| compound | space group | case | functional | result |
|---|---|---|---|---|
| Zr3SiO8 | I-42m | - | DFT (r2SCAN) | density 5.53 g cm⁻³; decomposition energy (negative if stable) 47 meV/atom; cohesion energy 7.24 eV/atom |
| MoW2Si3 | P4/nmm | - | DFT (r2SCAN) | density 10.86 g cm⁻³; decomposition energy (negative if stable) 37 meV/atom; cohesion energy 6.21 eV/atom; DOS at the Fermi level 0.23 per eV per atom |
| Mn3GeC | Pm-3m | spin polarisation off | DFT (r2SCAN) | density 7.89 g cm⁻³; cohesion energy 3.92 eV/atom; DOS at the Fermi level 1.704 per eV per atom |
| BiIn3Te | P21/m | - | r²SCAN+rVV10 | density 7.10 g cm⁻³; decomposition energy (negative if stable) 81 meV/atom; cohesion energy 2.71 eV/atom; DOS at the Fermi level 0.02 per eV per atom |
| Sc2PtO5 | C2/c | spin polarisation off | DFT (r2SCAN) | density 6.46 g cm⁻³; cohesion energy 6.11 eV/atom |
| RuCo2Sb4 | P21/c | - | r²SCAN+rVV10 | density 8.93 g cm⁻³; decomposition energy (negative if stable) 69 meV/atom; cohesion energy 4.10 eV/atom; DOS at the Fermi level 0.31 per eV per atom |
| BiGa | Pnnm | - | r²SCAN+rVV10 | density 7.58 g cm⁻³; decomposition energy (negative if stable) 66 meV/atom; cohesion energy 2.72 eV/atom; DOS at the Fermi level 0.05 per eV per atom |
| NbKSe2 | P63/mmc | - | r²SCAN+rVV10 | density 5.33 g cm⁻³; decomposition energy (negative if stable) 7 meV/atom; cohesion energy 4.47 eV/atom |